According to HISS, oxygen interstitial defect in amorphous In-Ga-Zn oxide of metal composition In:Ga:Zn = 2:3:1 (at a site where it rests at charge 0 as a peroxide ion, with O bonded to Ga at 1.94 Å, In at 2.25 Å, Ga at 2.29 Å, and O bonded to In at 2.21 Å, In at 2.35 Å, Fermi level at the conduction band minimum, against ½O2) (remark: a learned potential made the glass; not checked against measurements, and a related check on crystals missed; one site in one model) has a formation energy at charge 0 of 1.16 eV and a formation energy at charge -2 of -1.67 eV.
According to DD-PBE0, substitutional F on the O site in amorphous In-Ga-O (In:Ga = 1:2) (where the host O had bonds of 1.82 Å to Ga and 2.10 and 2.21 Å to In, Fermi level at the bottom of the conduction band, with respect to 1/2 F2 and 1/2 O2) (remark: a learned potential made the glass; not checked against measurements; one site in one model) has a formation energy at charge +1 of -0.42 eV.
According to RPBE//rev-vdW-DF2, cyclo-CH(O)CHCHCHCH adsorbed on Mo(111) (remark: the same calculation in rev-vdW-DF2 missed its lab check) has a formation energy w.r.t. H2O(g) + CH4(g) + H2(g) of 5.73 eV.
According to rev-vdW-DF2, CHCNCH adsorbed on CoAl(110) exposing both Al and Co atoms (remark: this method missed its lab check) has a formation energy w.r.t. CH4(g) + NH3(g) + H2(g) of 4.05 eV.
At the RPBE//rev-vdW-DF2 level, surface-bound Si(CH3)3 on aluminum-terminated θ-CuAl2(001) (remark: the same calculation in rev-vdW-DF2 missed its lab check) shows a formation energy w.r.t. CH4(g) + SiH4(g) + H2(g) of 1.14 eV.
According to RPBE//rev-vdW-DF2, Rh(cyclo[CCHCHCHCH]) adsorbed on Rh(211) (remark: the same calculation in rev-vdW-DF2 missed its lab check) has a formation energy referenced to solid Rh and gas-phase CH4 and H2 of 6.23 eV.
At the HSE06 level, interstitial O2 in low-density a-InGaZnO4 (4.75 g/cm³) (site next to a void, relaxing at q = 0 to triplet O2 with no O–metal bonds, Fermi level at the CBM, referenced to gas-phase O2) (remark: a learned potential made the glass; not checked against measurements, and a related check on crystals missed; without dispersion; one site in one model) shows a formation energy at charge 0 of -0.02 eV, a formation energy at charge -1 of -0.02 eV and a formation energy at charge -2 of 0.18 eV.
According to RPBE//rev-vdW-DF2, CCHCHCHCH(C)O/Ru(10-11) (remark: the same calculation in rev-vdW-DF2 missed its lab check) has a formation energy w.r.t. CH4(g) + H2O(g) + H2(g) of 7.82 eV.
According to r2SCAN+rVV10//rev-vdW-DF2, CC(O)O adsorbed on Ir(211) (remark: the same calculation in rev-vdW-DF2 missed its lab check) has a formation energy w.r.t. CH4(g) + H2O(g) + H2(g) of 2.84 eV.
According to HSE06, O_i in a-In-Ga-O (In:Ga = 1:5) (at a site where it rests at charge 0 as a peroxide ion, with O bonded to Ga at 1.88 Å, In at 2.13 Å, and O bonded to Ga at 1.96 Å, Ga at 1.98 Å, Fermi level at the conduction band minimum, against ½O2) (remark: a learned potential made the glass; not checked against measurements, and a related check on crystals missed; one site in one model) has a formation energy at charge 0 of 0.97 eV and a formation energy at charge -2 of -1.61 eV.
At the r²SCAN level, an interstitial N2 molecule in a-InGaZnO of composition In:Ga:Zn = 2:1:3 (adjacent to a void, where the charge 0 state is an N2 molecule with no metal bound to either N, Fermi energy at the conduction band edge, relative to gaseous N2) (remark: a learned potential made the glass; not checked against measurements; without dispersion; one site in one model) shows a formation energy at charge 0 of 0.54 eV.
At the RPBE//rev-vdW-DF2 level, SiI2OH adsorbed on Si-terminated tetragonal MoSi2(112) (remark: the same calculation in rev-vdW-DF2 missed its lab check; some starts fell apart, so it may be short-lived) shows an energy of formation from H2O(g), SiH4(g), HI(g) and H2(g) of -2.30 eV.
At the HSE06 level, the O2 interstitial in amorphous In-Zn oxide with a cation ratio of In:Zn = 2:1 (at a site beside a void where it rests at charge 0 as a triplet O2 molecule, with O bonded to Zn at 2.20 Å, and O bonded to Zn at 2.22 Å, Fermi level at the conduction band minimum, against O2 gas) (remark: a learned potential made the glass; not checked against measurements, and a related check on crystals missed; without dispersion; one site in one model) shows a formation energy at charge 0 of 1.47 eV and a formation energy at charge -2 of -0.06 eV.
According to r2SCAN+rVV10//rev-vdW-DF2, CH3N(CH3)CHC adsorbed on Al/Ni-terminated NiAl(110) (remark: the same calculation in rev-vdW-DF2 missed its lab check) has a formation energy w.r.t. CH4(g) + NH3(g) + H2(g) of 4.46 eV.
At the DD-PBE0 level, fluorine incorporated in place of oxygen in an amorphous oxide of In, Ga and Zn in the atomic ratio 5:1:3 (O site with bond lengths of 1.91, 1.98 Å (O–Zn) and 2.16, 2.23 Å (O–In) before defect formation, εF at the CBM, μ = ½E(F2) and ½E(O2)) (remark: a learned potential made the glass; not checked against measurements; one site in one model) shows a formation energy at charge +1 of -0.32 eV and a formation energy at charge -1 of 2.24 eV.
At the HISS level, Ti on Hf's site near the interface of amorphous HfO2 on amorphous SiO2 (0.4 Å into the amorphous HfO2 from interface 2, at a site bonded to 7 O, Fermi level at the VBM of amorphous HfO2, against hcp Ti and hcp Hf) (remark: one site in one model; includes a wider rearrangement of the stack; not converged with the cell's size; a hybrid's energy for a metal is a doubtful reference; not checked against measurements) shows a formation energy of the defect with charge q = -3 of 15.68 eV and a formation energy of the defect with charge q = -4 of 21.44 eV.
According to r²SCAN, interstitial F in amorphous In-Ga-Zn oxide (In:Ga:Zn = 1:1:4) (at a site where it rests at charge -1 as a fluoride ion, with F bonded to Zn at 1.93 Å, Zn at 2.15 Å, Fermi level at the conduction band minimum, against ½F2) (remark: a learned potential made the glass; not checked against measurements; one site in one model) has a formation energy at charge -1 of -3.09 eV.
At the HSE06 (relaxed in HSE06) level, fluorine incorporated in place of oxygen in an amorphous oxide of In, Ga and Zn in the atomic ratio 1:2:1 (Fermi energy at the conduction band edge, ½F2 and ½O2 reference states, O site formerly bound to Ga (1.85 Å), Zn (1.94 Å), In (2.27 Å)) (remark: a learned potential made the glass; not checked against measurements; one site in one model) shows a formation energy at charge +1 of -0.92 eV and a formation energy at charge -1 of 0.32 eV.
According to HISS, N_O in a-Ga2O3 (at an O site with original Ga–O bond lengths of 1.81, 1.87 and 1.92 Å, EF at the CBM, referenced to ½N2 and ½O2) (remark: a learned potential made the glass; not checked against measurements, and a related check on crystals missed; one site in one model) has a formation energy at charge +1 of 7.23 eV and a formation energy at charge -1 of 2.90 eV.
At the RPBE//rev-vdW-DF2 level, cyclo[CH2CH2CH2CHCHCH] adsorbed on Al-terminated γ-TiAl(110) (remark: the same calculation in rev-vdW-DF2 missed its lab check) shows a formation energy relative to CH4(g) and H2(g) of 6.73 eV.
According to optB88-vdW//rev-vdW-DF2, CH2CH* on Si-terminated TaSi2(10-12) (remark: the same calculation in rev-vdW-DF2 missed its lab check) has a formation energy relative to CH4(g) and H2(g) of 1.61 eV.
According to DD-PBE0, F_i in a-In-Zn-O (In:Zn = 5:1) (site where it relaxes to a fluoride ion in charge state -1, F coordinated to two In atoms at 2.14 and 2.21 Å, EF at the CBM, relative to ½F2) (remark: a learned potential made the glass; not checked against measurements; one site in one model) has a formation energy at charge -1 of -3.11 eV.
At the r²SCAN level, N on O's site in amorphous In-Ga-Zn oxide (In:Ga:Zn = 2:1:1) (at an O site originally bonded to In at 2.10 Å, In at 2.17 Å, In at 2.19 Å, In at 2.38 Å, Fermi level at the conduction band minimum, against ½N2 and ½O2) (remark: a learned potential made the glass; not checked against measurements, and a related check on crystals missed; a single hole may be bound too weakly; one site in one model) shows a formation energy at charge 0 of 4.60 eV.
At the optB88-vdW//rev-vdW-DF2 level, TiF2 adsorbed on the (131) surface of C54-phase TiSi2 with mixed Si/Ti termination (lattice parameters a < b < c) (remark: the same calculation in rev-vdW-DF2 missed its lab check) shows a formation energy referenced to solid Ti and gas-phase HF and H2 of -5.39 eV.